First-principles data

Q: What does r2SCAN+U give for the cesium actinium plutonium oxide Cs$_{2}$AcPu$_{3}$O$_{12}$ (C2/m)?
A: The convex hull distance ΔE$_{hull}$ is 9 meV/atom and the ρ$_{calc}$ is 7.36 g/cm3.